At the PET-OMat-S (machine-learned potential) level, the (11-20) surface of PtPd2Te3Se3 (space group P3m1) (7.8 Å film) shows a specific surface energy of 0.7 J m⁻².
According to r2SCAN meta-GGA, the (100) TaNb2CrN2 surface (space group P4/nmm, No. 129) (4.6 Å thick film) has a mean NN distance of 2.017 angstrom, a slab thickness d between the centres of the outermost atoms of 3.272 angstrom and a shortest nearest-neighbor distance of 1.958 angstrom.
At the r2SCAN meta-GGA level, vanadium incorporated on the Hf sublattice in CaLa2HfO6 (space group R3, No. 146) (1-in-4 replacement) shows a total spin magnetic moment of the cell of 1 Bohr magnetons and a maximum local spin moment of 0.832 Bohr magnetons.
At the DFT-LDA level, the neutral Nb self-interstitial (Nb(i)) in Nb2CSe2 (space group P-3m1, No. 164) (relative to the pure elements, supercell of 35 atoms) (remark: doubtful: it includes the strain energy of another functional's geometry) shows a ΔEf of 0.9 eV.